Calculated properties

| compound | theory | remark | valence offset (film less substrate) [eV] | conduction offset (film less substrate) [eV] |
|---|---|---|---|---|
| cubic LiCl(100) grown on trigonal HfS₂(0001) | r2SCAN+rVV10 with HSE06 band edges | - | -1.10 | 4.94 |
| tetragonal CdGeAs₂(100) grown on cubic ZnGa₂O₄(100) | r2SCAN+rVV10 with HSE06 band edges | - | 3.07 | -0.896 |
| half-Heusler NbFeSb(110) grown on cubic Ca₃BiN(110) | r2SCAN+rVV10 with HSE06 band edges | - | -0.399 | 0.149 |
| zinc-blende ZnTe(110) grown on chalcopyrite CuInTe₂(110) | r2SCAN+rVV10 with HSE06 band edges | - | -0.371 | 0.832 |
| trigonal Si₃N₄(101̄0) grown on rhombohedral BiFeO₃(112̄0) | r2SCAN+rVV10 with HSE06 band edges | - | 1.57 | 4.34 |
| cubic Sc₄C₃(110) grown on cubic PbSe(110) | r2SCAN+rVV10 with HSE06 band edges | - | 0.633 | 1.29 |
| stannite Cu₂CdGeTe₄(001) grown on hexagonal Na₃As(0001) | r2SCAN+rVV10 with HSE06 band edges | - | -0.0286 | -0.220 |
| cubic KNiF₃(100) grown on cubic RuS₂(100) | r2SCAN+rVV10 with HSE06 band edges | - | -1.06 | 3.43 |
| cubic BP(110) grown on tetragonal LaOF(100) | r2SCAN+rVV10 with HSE06 band edges | - | -0.136 | -4.58 |
| rhombohedral ZnPtF₆(011̄2) grown on HfO₂(010) [Pbca] | r2SCAN+rVV10 with HSE06 band edges | - | -0.286 | -2.03 |
| Pnnm RuP2(010) on I-42d CuInS2(103) | r2SCAN+rVV10 with HSE06 band edges | - | -0.414 | -0.557 |
| pyrochlore La₂Zr₂O₇(110) grown on half-Heusler HoNiSb(110) | r2SCAN+rVV10 with HSE06 band edges | 4f levels left out | -4.41 | 0.718 |